Calculated properties

formula, method, remark, "formation energy (gas-phase references: CH4, NH3, H2) [eV]"
adsorbed CH3N(C)CH2 on Co(0001), optB88-vdW//rev-vdW-DF2, the same calculation in rev-vdW-DF2 missed its lab check, 3.40